Computed values

Formula; Symmetry; System; Functional; Remark; Result
aqueous Ga(OH)2(H2O)-OGa(OH)2(H2O) + F⁻ reaction (Ga–O cleavage, Ga2O3 cluster model); -; with 3 extra explicit water molecules and 1 M etchant, route where the new group first attaches to the metal; PBE0-D3(BJ)/SMD//B3LYP-D4; "this method missed its lab check; includes the metal's uptake of water; the metal may hold too few waters; forms with a further bridge, which can be much lower, were left out"; "Gibbs free energy of the reactant complex relative to the separated reactants at 25 °C -5.9 kJ mol⁻¹; ΔG‡(TS1) vs. separated reactants (Ga–F formation, 25 °C) 28.8 kJ mol⁻¹; relative Gibbs energy ΔG of the intermediate (bond uncleaved, incoming non-water group bound to the metal, 25 °C, separated reactants as zero) -17.3 kJ mol⁻¹; Gibbs free energy change ΔG on going from the separated reactants to the second TS (Ga–O scission) at 25 °C 9.9 kJ mol⁻¹; ΔG_PC relative to isolated reactants (T = 25 °C) -7.8 kJ mol⁻¹"
α-quartz SiO2(0001) with 9.7 geminal silanols per nm²; -; ordered monolayer of the silanetriol C12H28O3Si (O-H* + R-Si(OH)3 → O-Si(OH)2R* + H2O, R = dodecyl), 4.87 molecules per nm², 1 per cell; rev-vdW-DF2; "the silanes aren't cross-linked; includes a rearrangement of the surface"; "number of gauche defects in the tails 0 per cell; mean number of adsorbate–substrate bonds 1 per molecule; distance from the adsorbed molecule's Si to the surface O it is bonded to 1.63 angstrom"
amorphous Al2O3 surface with an OH density of 7.2 nm⁻²; -; "reaction O-H* + WF6 → O-WF5* + HF at a full inhibitor layer of bis(dimethylamino)dimethylsilane (bound by SiMe2(NMe2)2 + H* → SiC4H12N* + C2H7N; 1.8 per nm²), 1.11 nm² supercell"; r2SCAN+rVV10; "not checked against measurements; one patch of a glass that a learned potential made; the slab has a lower form; the top may be a constrained point on the way into the layer"; "transition-state energy referenced to the reactants at infinite separation 0.03 eV; inhibitor-induced shift in transition-state energy (inhibited minus uninhibited surface, each at its best site) 0.75 eV"
bromellite (beryllium monoxide); -; Cu-on-Be substitution; DFT-HSE06; "a charge may not be stable; this method missed its lab check"; lowest stable charge state q -3 e
L12 NbIr3; -; r2SCAN lattice parameters and atomic positions; r2SCAN + SOC + Boltzmann transport with a constant mean free path; the same calculation in r2SCAN missed its lab check; "apparent carrier concentration from the magnitude of the mean Hall coefficient at 295 K 9.09 ×10²² cm⁻³; μ_H/λ at 295 K (mean free path λ in nm) 0.515 cm²/Vs"
cubic diamond (carbon); -; O substitutional, q = -1, spin S = 1/2; r2SCAN + T-matrix; "not checked against measurements; leaves out scattering by the defect's spin or reorientation; rough, as its spin state depends on the k-points"; phonon frequency at the scattering resonance 9.6 THz
H-terminated Si(111) (one H per surface Si atom); -; etch step (*Si)SiBr3 + H2O(g) → *SiH + SiBr3(OH)(g) (H2O breaking the last Si-Si back bond), 1.15 nm² surface cell; RPBE//r2SCAN+rVV10; not checked against measurements; "reactant adsorption energy (negative if bound) 0.08 eV; ΔE (separated reactants → separated products) -1.08 eV; reaction energy before product desorption (relative to isolated reactants) -0.91 eV; desorption energy of the gas-phase product -0.17 eV"
HfO2(001) (monoclinic phase, bare surface); -; etch step HCl(g) → Cl (on 2 Hf) + H (on 1 O) (HCl splitting its H-Cl bond, starting over Hf and O), 1.06 nm² surface cell; r2SCAN+rVV10; "not checked against measurements; no saddle was found; the surface is metastable, as it has a lower form"; ΔE‡ relative to the initial state 0.00 eV
amorphous InGaZnO4 quenched at 270 K/ps; -; "O atom (bonded to 2 In and 1 Ga; 3.25 Å from the defect) at an O vacancy holding two H (charge +2; as one H on metal and a hydroxyl; the missing O was bonded to 2 In and 2 Zn; nearest metals Zn at 1.7 Å, Zn at 1.9 Å, In at 2.9 Å, In at 3.4 Å and Ga at 3.5 Å)"; DFT-r2SCAN; "not checked against measurements; a learned potential made the glass; includes a lasting rearrangement of the glass; without the cell's charged background, about 0.2 eV higher per unit of positive charge; with the core hole its sign may differ"; "O 1s BE shift (initial state only) vs. mean O BE of the defect-free film -0.88 eV; change in the atom's initial-state O 1s binding energy on introducing the defect -0.07 eV"
amorphous In-Ga oxide (In:Ga = 3:1); -; "O atom (neighbours Ga at 1.84 Å (which has 4 O), In at 2.10 Å (6 O), In at 2.17 Å (6 O); 2.51 Å from the defect) at an O vacancy (charge 0; the missing O was bonded to 1 In and 2 Ga; nearest metals Ga at 1.5 Å, In at 1.9 Å, Ga at 2.4 Å, Ga at 2.7 Å and Ga at 3.5 Å)"; HSE06 on r2SCAN geometries; "such values missed their lab check; a learned potential made the glass"; "C_Q (e²qQ/h) of ¹⁷O 5.05 MHz; EFG asymmetry parameter η 0.40"
bare Mo(110); -; "reaction MoO2(acac)2 → C10H13MoO6* + H* (by C-H scission; MoO2(acac)2 = bis(acetylacetonato)dioxomolybdenum) at a full inhibitor layer of acetic acid (bound by AcOH → C2H3O* + O* + ½ H2; 3.9 per nm²), less one molecule per cell,, 1.54 nm² cell, gas at 10 Pa"; transition-state theory on optB88-vdW//r2SCAN+rVV10; "not checked against measurements; assumes that the H is carried off; no path to this product was searched; with estimated vibrations"; "log10(net TOF / s⁻¹) at 150 °C, without competing reactions 0.4; log10(net TOF / s⁻¹) at 250 °C, without competing reactions 2.8; log10(net TOF / s⁻¹) at 350 °C, without competing reactions 3.9"
wurtzite GaN; P63mc; Pt on Ga's site; DD-RSH-CAM; "spin-orbit coupling matters here, and is left out; less sure for a partly filled d or f shell"; "trap level E_t − E_v (1+/2+) 0.75 eV; trap depth E_c − E_t (1+/2+) 2.88 eV; trap level E_t − E_v (0/1+) 1.18 eV; trap depth E_c − E_t (0/1+) 2.46 eV; trap level E_t − E_v (1-/0) 2.78 eV; trap depth E_c − E_t (1-/0) 0.86 eV"